DFT results

* Al(C2H5)3 on Al/Cu-terminated η2-CuAl(001) (axis setting b < c < a): rev-vdW-DF2 (remark: some starts fell apart, so it may be short-lived) shortest bond from adsorbate Al to surface Cu 2.38 Å, shortest bond from adsorbate Al to surface Al 2.76 Å, shortest bond from adsorbate C to surface Al 2.14 Å, longest Al-C bond length within the adsorbate 2.35 Å, longest C-C bond length within the adsorbate 1.54 Å
* AlCpCl2 adsorbed on Al/Cu-terminated θ-CuAl2(101): rev-vdW-DF2 shortest bond from adsorbate Al to surface Cu 2.34 Å, shortest bond from adsorbate Al to surface Al 2.94 Å, shortest bond from adsorbate C to surface Al 2.31 Å, shortest bond from adsorbate Cl to surface Al 2.48 Å, longest C-C bond length within the adsorbate 1.45 Å, Al-C bond length within the adsorbate 2.14 Å